First-principles data

Crystal & Symmetry & Case & Functional & Remark & E_vac − EF [eV] \\
\hline
(10-11)-oriented ScCo₆Ge₄Si₂ surface & P6/mmm & 3.7 Å film & hybrid DFT (HSE06) & - & 4.64 \\
(11-20)-oriented Ti₂CAs surface & R-3m & 7.9 Å film & DFT (r2SCAN) & - & 4.30 \\
ThIrBi & - & (110) film, about 7 Å thick, with La for the outermost Th & optB86b-vdW & - & 3.50 \\
(001)-oriented Mg₃WN₃ surface & Cmcm & 6.6 Å film & DFT-PBEsol & - & 3.41 \\
Rh4NiZn & C2/m & (010) surface, 7.9 Å film & hybrid DFT (HSE06) & - & 4.18 \\
Rh2Pt7 & P-31m & (10-10) surface, 12.4 Å film & DFT (r2SCAN) & - & 5.05 \\
(11-20)-oriented La₂ZnCrO₆ surface & R-3 & 11.1 Å film & DFT-PBEsol & - & 4.66 \\
(101)-oriented Ti₅AlSb₂ surface & I4/mcm & 6.9 Å film & HISS & - & 3.78 \\
(100)-oriented TlSe-type InGaSe₂ surface & I4/mcm & 8.1 Å film & v2-sregTM & - & 5.06 \\
(010)-oriented TlNi₃O₆ surface & C2/m & 12.7 Å film & DFT-PBEsol & doubtful & 5.47 \\
(11-20)-oriented Ta₃AsP₂ surface & P-6m2 & 9.9 Å film & HISS & - & 4.27 \\
(110)-oriented MgYPt₂ surface & P4/mmm & 9.8 Å film & DFT-PBEsol & - & 3.75 \\